{"compound": "hexagonal FeIrGa", "space_group": "P-62m, No. 189", "method": "DFT (PBEsol)", "mean atomic volume [Å³/atom]": 13.5}
{"compound": "In2SiS5", "space_group": "P1", "method": "r2SCAN meta-GGA", "mean atomic volume [Å³/atom]": 27.7}